According to HSE06, conduction electrons in terbium bismuthide (Fm-3m) has a Seebeck coefficient α for a doping density of 1e+18/cm³ at 600 K of -9 μV K⁻¹, a Seebeck coefficient α for a doping density of 1e+19/cm³ at 600 K of -9 μV K⁻¹, a Seebeck coefficient α for a doping density of 1e+20/cm³ at 600 K of -10 μV K⁻¹ and a Seebeck coefficient α for a doping density of 1e+21/cm³ at 600 K of -16 μV K⁻¹. According to HSE06+SOC, holes in α-cristobalite GeO2 (P41212) has a Seebeck coefficient α for a doping density of 1e+18/cm³ at 600 K of 785 μV K⁻¹, a Seebeck coefficient α for a doping density of 1e+19/cm³ at 600 K of 587 μV K⁻¹, a Seebeck coefficient α for a doping density of 1e+20/cm³ at 600 K of 391 μV K⁻¹ and a Seebeck coefficient α for a doping density of 1e+21/cm³ at 600 K of 215 μV K⁻¹. According to HSE06+SOC, electrons in LiBiF6 (R-3) has a Seebeck coefficient α for a doping density of 1e+18/cm³ at 600 K of -617 μV K⁻¹, a Seebeck coefficient α for a doping density of 1e+19/cm³ at 600 K of -419 μV K⁻¹, a Seebeck coefficient α for a doping density of 1e+20/cm³ at 600 K of -228 μV K⁻¹ and a Seebeck coefficient α for a doping density of 1e+21/cm³ at 600 K of -79 μV K⁻¹. At the r2SCAN+SOC level, conduction electrons in α-lithium oxide shows a Seebeck coefficient α for a doping density of 1e+18/cm³ at 600 K of -598 μV K⁻¹, a Seebeck coefficient α for a doping density of 1e+19/cm³ at 600 K of -400 μV K⁻¹, a Seebeck coefficient α for a doping density of 1e+20/cm³ at 600 K of -210 μV K⁻¹ and a Seebeck coefficient α for a doping density of 1e+21/cm³ at 600 K of -68 μV K⁻¹. According to r2SCAN+SOC, electrons in LiSrB3S6 (Cc) has a Seebeck coefficient α for a doping density of 1e+18/cm³ at 600 K of -739 μV K⁻¹, a Seebeck coefficient α for a doping density of 1e+19/cm³ at 600 K of -541 μV K⁻¹, a Seebeck coefficient α for a doping density of 1e+20/cm³ at 600 K of -342 μV K⁻¹ and a Seebeck coefficient α for a doping density of 1e+21/cm³ at 600 K of -141 μV K⁻¹. According to r2SCAN+SOC, electrons in CuNbF6 (Fm-3m) (remark: The undoped crystal's own electrons and holes change the coefficient by 10 μV/K or more up to 10²⁰ per cm³ at 600 K and up to 10²¹ at 900 K, and the second set's often at heavier doping and lower temperature too. Those values, of which some even have their sign reversed, hang on the gap, and on giving electrons and holes the same relaxation time. r2SCAN usually makes a gap too narrow. HSE06 gives these bands a gap of 1.89 eV; The electrons are so heavy that they may hop rather than move in bands, which the calculation assumes) has a Seebeck coefficient α for a doping density of 1e+18/cm³ at 600 K of 386 μV K⁻¹, a Seebeck coefficient α for a doping density of 1e+19/cm³ at 600 K of 229 μV K⁻¹, a Seebeck coefficient α for a doping density of 1e+20/cm³ at 600 K of -398 μV K⁻¹ and a Seebeck coefficient α for a doping density of 1e+21/cm³ at 600 K of -273 μV K⁻¹. According to HSE06, electrons in NaSmTe2 (R-3m) has a Seebeck coefficient α for a doping density of 1e+18/cm³ at 600 K of -599 μV K⁻¹, a Seebeck coefficient α for a doping density of 1e+19/cm³ at 600 K of -402 μV K⁻¹, a Seebeck coefficient α for a doping density of 1e+20/cm³ at 600 K of -212 μV K⁻¹ and a Seebeck coefficient α for a doping density of 1e+21/cm³ at 600 K of -71 μV K⁻¹. At the HSE06+SOC level, electrons in Cs2Al2Si3O10 (Fdd2) shows a Seebeck coefficient α for a doping density of 1e+18/cm³ at 600 K of -481 μV K⁻¹, a Seebeck coefficient α for a doping density of 1e+19/cm³ at 600 K of -286 μV K⁻¹ and a Seebeck coefficient α for a doping density of 1e+20/cm³ at 600 K of -114 μV K⁻¹.